First-principles data

Within r2SCAN+rVV10, the 193Ir Mössbauer spectrum of IrBr3Cl (space group Cc) is found to have a Mössbauer quadrupole splitting of iridium of -2.17 mm/s, an EFG V$_{zz}$ (Ir) of -13.9 ×10²¹ V/m² and an EFG asymmetry parameter η at the Ir site of 0.26.
Gold-197 Mössbauer spectra of Ta$_4$AuC$_3$ (space group P6$_3$/mmc, hexagonal) was studied in r²SCAN, where its Mössbauer quadrupole splitting of gold equals -4.08 mm/s, its EFG V$_{zz}$ (Au) equals -38.5 ×10²¹ V/m² and its EFG asymmetry parameter η at the Au site equals 0.00.
Within r²SCAN, gold-197 Mössbauer spectra of SrAu$_4$Zn$_2$ (space group I4/mmm, tetragonal) is found to have a Mössbauer quadrupole splitting of gold of 1.58 mm/s, an EFG V$_{zz}$ (Au) of 14.9 ×10²¹ V/m² and an EFG asymmetry parameter η at the Au site of 0.14.
Gold-197 Mössbauer spectra of Nb$_4$AuB$_2$S (space group P-6m2, hexagonal) was studied in r²SCAN, where its Mössbauer quadrupole splitting of gold equals -4.02 mm/s, its EFG V$_{zz}$ (Au) equals -37.9 ×10²¹ V/m² and its EFG asymmetry parameter η at the Au site equals 0.00.
Gold-197 Mössbauer spectra of Ba$_4$AgAuO (space group Cmcm, orthorhombic) was studied in r²SCAN, where its Mössbauer quadrupole splitting of gold equals 1.65 mm/s, its EFG V$_{zz}$ (Au) equals 13.6 ×10²¹ V/m² and its EFG asymmetry parameter η at the Au site equals 0.98.
Iridium-193 Mössbauer spectra of Ba$_2$NiIrSi$_2$ (space group P-4m2, tetragonal) was studied in r2SCAN+rVV10, where its Mössbauer quadrupole splitting of iridium equals -0.62 mm/s, its EFG V$_{zz}$ (Ir) equals -4.05 ×10²¹ V/m² and its EFG asymmetry parameter η at the Ir site equals 0.00.
Gold-197 Mössbauer spectra of Ba$_2$AuGa$_4$Al$_3$ (space group P-4m2, tetragonal) was studied in r²SCAN, where its Mössbauer quadrupole splitting of gold equals -0.59 mm/s, its EFG V$_{zz}$ (Au) equals -5.52 ×10²¹ V/m² and its EFG asymmetry parameter η at the Au site equals 0.00.
Within r²SCAN, iridium-193 Mössbauer spectra of La$_2$NiIr$_2$ (space group Immm, orthorhombic) is found to have a Mössbauer quadrupole splitting of iridium of 5.75 mm/s, an EFG V$_{zz}$ (Ir) of 33.8 ×10²¹ V/m² and an EFG asymmetry parameter η at the Ir site of 0.80.
Gold-197 Mössbauer spectra of Cu$_4$Au$_2$Ga (space group Cmmm, orthorhombic) was studied in r²SCAN, where its Mössbauer quadrupole splitting of gold equals 1.97 mm/s, its EFG V$_{zz}$ (Au) equals 17.7 ×10²¹ V/m² and its EFG asymmetry parameter η at the Au site equals 0.55.
Gold-197 Mössbauer spectra of BaAu$_4$Zn$_2$ (space group I4/mmm, tetragonal) was studied in r²SCAN, where its Mössbauer quadrupole splitting of gold equals 1.71 mm/s, its EFG V$_{zz}$ (Au) equals 15.6 ×10²¹ V/m² and its EFG asymmetry parameter η at the Au site equals 0.43.
Gold-197 Mössbauer spectra of Sc$_5$Pd$_4$Au (space group P4/mmm, tetragonal) was studied in r²SCAN, where its Mössbauer quadrupole splitting of gold equals -0.14 mm/s, its EFG V$_{zz}$ (Au) equals -1.31 ×10²¹ V/m² and its EFG asymmetry parameter η at the Au site equals 0.00.
Within r²SCAN, the 197Au Mössbauer spectrum of RaAu2O4 (space group I41/a) is found to have a Mössbauer quadrupole splitting of gold of 1.45 mm/s, an EFG V$_{zz}$ (Au) of 13.5 ×10²¹ V/m² and an EFG asymmetry parameter η at the Au site of 0.32.
Within r²SCAN, iridium-193 Mössbauer spectra of La$_3$IrZn$_3$ (space group C2/m, monoclinic) is found to have a Mössbauer quadrupole splitting of iridium of -3.92 mm/s, an EFG V$_{zz}$ (Ir) of -25.4 ×10²¹ V/m² and an EFG asymmetry parameter η at the Ir site of 0.01.
Within r²SCAN, the 193Ir Mössbauer spectrum of La3IrPt2Ga3 (space group P-62m) is found to have a Mössbauer quadrupole splitting of iridium of -3.21 mm/s, an EFG V$_{zz}$ (Ir) of -20.8 ×10²¹ V/m² and an EFG asymmetry parameter η at the Ir site of 0.00.
Gold-197 Mössbauer spectra of Y$_2$Au$_4$Zn$_5$ (space group Fmmm, orthorhombic) was studied in r²SCAN, where its Mössbauer quadrupole splitting of gold equals -0.96 mm/s, its EFG V$_{zz}$ (Au) equals -8.97 ×10²¹ V/m² and its EFG asymmetry parameter η at the Au site equals 0.25.
Iridium-193 Mössbauer spectra of Y$_2$BiIrO$_8$ (space group Cmmm, orthorhombic) was studied in r²SCAN, where its Mössbauer quadrupole splitting of iridium equals -0.94 mm/s, its EFG V$_{zz}$ (Ir) equals -5.91 ×10²¹ V/m² and its EFG asymmetry parameter η at the Ir site equals 0.40.